With r2SCAN, we obtain for chlorine replacing iodine (site 1 of 2) in KScTl<sub>2</sub>I<sub>6</sub> (potassium scandium thallium iodide) (#146) (substituted fraction x = 1/18) a substitutional energy of -1.0 eV.
Calculations on Zn<sub>2</sub>HfO<sub>4</sub> (zinc hafnium oxide) (#55) with TASK yield a calculated min. direct gap of 4.293 eV.
With HSE06+D3, we obtain for PdPS (#60) a calculated min. direct gap of 2.165 eV. Measurements on it find a band gap of 1.4 eV (single crystal, 300 to 450 K, thermal gap, twice the activation energy, resistivity vs temperature).
With AM05, we obtain for tellurium replacing boron in AlB2-type NbB<sub>2</sub> (substituted fraction x = 1/16) a near-Fermi-level density of states (DOS, window half-width ≈ 0.4 eV) of 0.405 states/eV per atom.
Calculations on TlAlPo2 (I4/mcm) with rMS-RPBEl yield a ΔE<sub>f</sub> of -0.2 eV/atom.
With HSE06, we obtain for bismuth replacing tin in AuSnInSe<sub>3</sub> (gold tin indium selenide) (#63) (substituted fraction x = 1/6) (remark: doubtful: it includes the strain energy of another functional's geometry) a substitutional energy of 1.1 eV.
With HSE06, we obtain for beryllium replacing oxygen in pyrite-type MgO<sub>2</sub> (6.25% Be-doped) a unit-cell parameter a of 4.907 angstrom, an average distance from the dopant site to its nearest neighbor of 1.373 angstrom and a relative change in mean atomic volume of 4.577 %.
Calculations on a neutral cobalt vacancy defect in FrCoF<sub>3</sub> (francium cobalt fluoride) (#194) (30-atom supercell, referenced to the pure elements) with PBEsol yield a formation enthalpy of -0.3 eV.
Calculations on intermetallic FePtCu<sub>2</sub> (100) (#119) (3.7 Å slab) with HSE06 yield a magnetic moment of 1.0 μ_B/atom.
With SevenNet-l3i5 (machine-learned potential), we obtain for ordered Sn<sub>0.5</sub>Ge<sub>0.5</sub>Se<sub>0.5</sub>Te<sub>0.5</sub> (11-20) (#160) (6.3 Å slab) a surface formation energy of 0.3 J/m^2.
With HISS, we obtain for ordered In<sub>0.6</sub>Ga<sub>0.4</sub>P<sub>0.4</sub>As<sub>0.6</sub> (#8) a calculated min. direct gap of 1.324 eV and a harmonic average of the effective mass of holes over crystal directions of 0.167 mₑ.
Calculations on chalcopyrite GaCuTe<sub>2</sub> (110) (8.5 Å slab) with PBEsol yield a surface formation energy of 0.4 J/m^2.